Within SevenNet-l3i5 (machine-learned potential), FeCuP [P4/nmm, No. 129] (remark: without LO-TO splitting) is found to have a highest zone-center phonon frequency of 450 cm-1.
rutile tin dioxide (-3.6% equibiaxial strain in (100)) was studied in PET-OMat-S+D3(BJ) (machine-learned potential) (remark: without LO-TO splitting), where its highest zone-center phonon frequency equals 743 cm-1. In the lab, unstrained SnO2 (rutile, P42/mnm) shows a highest zone-centre phonon of 782 cm⁻¹ (single crystal, B2g).
tetragonal yttrium niobate [I41/a, No. 88] (ε_[001] = -0.75%, uniaxial) was studied in r²SCAN (remark: without LO-TO splitting), where its highest zone-center phonon frequency equals 800 cm-1. As measured, unstrained YNbO4 (M fergusonite (monoclinic), C2/c) has a highest zone-centre phonon of 832 cm⁻¹ (Raman-active modes only, Raman spectroscopy).
Within HSE06, HfTi2Sn [Pmmm, No. 47] (remark: without LO-TO splitting) is found to have a highest zone-center phonon frequency of 225 cm-1.
Within PET-OMat-S (machine-learned potential), Ag3AuSe2 [R32, No. 155] (remark: without LO-TO splitting) is found to have a highest zone-center phonon frequency of 228 cm-1.
Within HISS, ordered KLiSe0.5Te0.5 [P4mm, No. 99] (remark: without LO-TO splitting) is found to have a highest zone-center phonon frequency of 355 cm-1.
Within rVV10, WMo3Te8 [Imm2] (remark: without LO-TO splitting) is found to have a highest zone-center phonon frequency of 271 cm-1.
Li5HF4 [R-3m, No. 166] (+2% equibiaxial strain in (0001)) was studied in PBEsol (remark: without LO-TO splitting), where its highest zone-center phonon frequency equals 1056 cm-1.
B2NP [P-4m2] (at 6 GPa) was studied in PET-OMAD-S (machine-learned potential) (remark: without LO-TO splitting), where its highest zone-center phonon frequency equals 921 cm-1.
Within PBEsol, NaScBi2O6 [R3, No. 146] (+1.5% equibiaxial strain in (0001)) (remark: without LO-TO splitting) is found to have a highest zone-center phonon frequency of 529 cm-1.
Ti3TaIn2 [P4/mmm] (at 7.5 GPa) was studied in r²SCAN (remark: without LO-TO splitting), where its highest zone-center phonon frequency equals 268 cm-1.
Within PBEsol, Ga4Al2N3P3 [C222] (remark: without LO-TO splitting) is found to have a highest zone-center phonon frequency of 557 cm-1.
K2Na2SiO4 [C2/m, No. 12] was studied in PBEsol (remark: without LO-TO splitting), where its highest zone-center phonon frequency equals 655 cm-1.
Within PET-MAD-S 1.6 (machine-learned potential), In4LaY [F-43m, No. 216] (remark: without LO-TO splitting) is found to have a highest zone-center phonon frequency of 187 cm-1.
Ti2Co3Cu [R-3m, No. 166] was studied in SevenNet-l3i5 (machine-learned potential) (remark: without LO-TO splitting), where its highest zone-center phonon frequency equals 366 cm-1.
Sc4TiC4 [I4/m, No. 87] was studied in MACE-MPA-0 (machine-learned potential) (remark: without LO-TO splitting), where its highest zone-center phonon frequency equals 619 cm-1.